Simulation summary

PBEsol ΔSCF on r²SCAN+rVV10 geometries run on clean monoclinic HfO₂(001) surface, Cl atom (bonded to Zr, and to 2 Hf of the surface) of intact adsorbed ZrCl4, surface concentration Γ = 0.95 nm⁻² (remark: its lab check passed, but had no case like this; the surface is metastable, as it has a lower form; partly dissociated, with a bond stretched by over 18%; a bond of the surface opens) finished: Cl 2p3/2 BE (vs. E_vac of the adsorbate-free surface, one-point calibration to experiment) = 205.01 eV
HSE06 ΔSCF on r²SCAN+rVV10 geometries run on (101) face of alpha-cristobalite (SiO₂) bearing 4.9 chlorine atoms per square nanometer, surface Cl atom (bonded to Si, and to Al of the adsorbate; level with the adsorbate-free surface's top heavy atom) beside reacted AlMe2Cl (split into CH3AlCl2 (with Cl from the slab, on Cl) and CH3 (on Si)), surface concentration Γ = 0.61 nm⁻² (remark: its lab check passed, but had no case like this; other products may be lower) finished: Cl 2p3/2 BE (vs. E_vac of the adsorbate-free surface, one-point calibration to experiment) = 206.56 eV